DFT results

r2SCAN meta-GGA gives the PdAl4Si(11-20) surface (space group R-3m) (8.5-Å-thick slab) a calculated band gap of 0.0 eV.